DFT results

rev-vdW-DF2 run on CdCl2-type NiI2 [R-3m] (remark: not the ground state) finished: length of lattice vector a = 3.918 Å, lattice constant c = 19.55 Å, density = 5.990 g/cc, average nearest-neighbour interatomic distance = 2.721 Å, average interlayer spacing = 6.518 Å; vs measured: a = 3.892 Å (CdCl2 type), density 5.834 g/cm³ (CdCl2 type, 298 K)
MACE-MPA-0 (machine-learned potential) run on ordered Ge0.125Si0.875 [No. 215], P incorporated on the Si sublattice (PSi) (next to 1 Ge and 3 Si), sublattice concentration 1/28 finished: substitution energy = -0.1 eV
LDA run on Al1 Ga1 In3 N6 Sc1 [No. 8] (remark: doubtful: it includes the strain energy of another functional's geometry) finished: excess enthalpy over a mechanical mixture of Cm ScIn3Al2N6 and Cm ScIn3Ga2N6 = -0.105 meV atom⁻¹
PBEsol run on molybdenum diboride, (11-20) film, thickness of about 11 Å, with substitution of the outermost Mo by Cr finished: electronic DOS in a window of about ±0.2 eV centered on the Fermi energy = 0.460 states/eV per atom, spin polarization near the Fermi level = 3.00 %, maximum site-projected spin moment = 1.783 μB